First-principles data

Si0.5Ge0.5(100)-(2×1), initially with one Cl on each dimer atom, in which 6.5 Cl per nm² have been swapped for F (1.23 nm² supercell) was studied in r²SCAN+rVV10 (remark: a rebuilt layer, which a real surface needn't reach; one random arrangement of the alloy), where its broken back-bond count per simulation cell equals 8.
Within r²SCAN+rVV10, 4H-SiC(0001), with one H on each top Si atom, after adsorbing 1.0 HCl per nm² (0.98 nm² supercell) (remark: a rebuilt layer, which a real surface needn't reach; on the hexagonally stacked one of this polytype's two terraces) is found to have a broken back-bond count per simulation cell of 1.
initially pristine wurtzite ZnO(10-10) with HF adsorbed at 4.5 nm⁻² (1.34 nm² supercell) was studied in r²SCAN+rVV10 (remark: a rebuilt layer, which a real surface needn't reach), where its broken back-bond count per simulation cell equals 6.
Within r²SCAN+rVV10, a-Si3N4 with mixed NH2/NH termination (restructured, HCl uptake of 6.9 molecules nm⁻²) (1.16 nm² supercell) (remark: a rebuilt layer, which a real surface needn't reach; one patch of a glass that a learned potential made) is found to have a broken back-bond count per simulation cell of 6.